We ran MACE-MPA-0 (machine-learned potential) on the (110) surface of MgRuNiGa (F-43m) (4.2 Å film) and found that its surface energy σ is 1.24 J/m². We ran r2SCAN+SOC on the (101) surface of Mg3RhAg2 (P4/mmm) (9.1 Å film) and found that its surface energy σ is 1.33 J/m². We ran PET-OMat-S (machine-learned potential) on a (101) slab of cobalt digermanide (CoGe2) (I4/mcm) (7.5 Å thick layer) and found that its surface energy σ is 0.94 J/m². When SrCa2Al(110) surface (P4mm) (10.9 Å thick layer) is calculated with PBEsol, the surface energy σ is 0.56 J/m². When the (001) surface of Ca2BiF (P21/c) (10.3 Å film) is calculated with r2SCAN+SOC (remark: doubtful: it includes the strain energy of another functional's geometry), the surface energy σ is 0.38 J/m². We ran r2SCAN on Pt4Au(100) surface (I4/m) (9.4 Å thick layer) and found that its surface energy σ is 1.86 J/m². When Ti5Co6Zn(001) surface (Immm) (12.4 Å thick layer) is calculated with PET-OMat-S (machine-learned potential), the surface energy σ is 2.00 J/m². When ZrNiCuSi2(100) surface (I-4m2) (7.4 Å thick layer) is calculated with SCAN+rVV10 (remark: doubtful: it includes the strain energy of another functional's geometry), the surface energy σ is 2.45 J/m². When PdCu2Al(110) surface (F-43m) (8.3 Å thick layer) is calculated with r2SCAN, the surface energy σ is 1.52 J/m². When PtSbSe(010) surface (Pmn21) (10.3 Å thick layer) is calculated with optB88-vdW (remark: doubtful: it includes the strain energy of another functional's geometry), the surface energy σ is 1.46 J/m². When Sc6RuGa2(10-10) surface (P-62m) (19.8 Å thick layer) is calculated with LDA (remark: doubtful: it includes the strain energy of another functional's geometry), the surface energy σ is 1.50 J/m². We ran r2SCAN+SOC on the (100) surface of La2Ru2Al (Immm) (8.0 Å film) (remark: doubtful: it includes the strain energy of another functional's geometry) and found that its surface energy σ is 1.08 J/m². When the (110) surface of Rb2TcBr2I4 (C2/m) (12.3 Å film) is calculated with r2SCAN, the surface energy σ is 0.08 J/m². When Mg2RuSn(0001) surface (P63/mmc) (8.6 Å thick layer) is calculated with r2SCAN, the surface energy σ is 0.92 J/m². We ran PBEsol on Hf6InN(11-20) surface (R-3) (12.6 Å thick layer) and found that its surface energy σ is 2.09 J/m². When the (110) surface of ZrRuRhGa (F-43m) (6.6 Å film) is calculated with r2SCAN, the surface energy σ is 2.12 J/m². When AuAsTe(110) surface (P21/c) (8.4 Å thick layer) is calculated with r2SCAN, the surface energy σ is 0.44 J/m². We ran LDA on Ru2ZnAl3(101) surface (P4/mmm) (11.7 Å thick layer) (remark: doubtful: it includes the strain energy of another functional's geometry) and found that its surface energy σ is 2.61 J/m². When RhGa4(001) surface (P-421c) (9.7 Å thick layer) is calculated with PBEsol, the surface energy σ is 1.21 J/m². We ran HSE06 on Fr4RbBr5(010) surface (Immm) (10.9 Å thick layer) and found that its surface energy σ is 0.08 J/m². When TaMn4Al3(110) surface (P4/mmm) (6.3 Å thick layer) is calculated with MACE-MPA-0 (machine-learned potential), the surface energy σ is 1.87 J/m². When VB3(11-20) surface (R-3m) (5.8 Å thick layer) is calculated with PBEsol, the surface energy σ is 3.53 J/m². We ran LDA on BaAgZn2(11-20) surface (R3m) (4.5 Å thick layer) (remark: doubtful: it includes the strain energy of another functional's geometry) and found that its surface energy σ is 0.81 J/m². We ran PET-OMAD-S (machine-learned potential) on Zr2Ta2Rh(101) surface (I4/mmm) (13.0 Å thick layer) and found that its surface energy σ is 2.19 J/m².